Computed values

Formula; Symmetry; System; observed; Functional; Result
wurtzite zinc sulfide; -; -; "density 4.09 g/cm³ (wurtzite 2H, X-ray density); ZnS (sphalerite, F-43m): cohesive energy 3.17 eV per atom"; r²SCAN; "density 4.13 g/cm³; energy above competing phases -244 meV/atom; cohesive energy 3.19 eV/atom"
tetragonal NiLaSi; P4/nmm; no spin; -; r2SCAN+rVV10; formation energy -0.73 eV/atom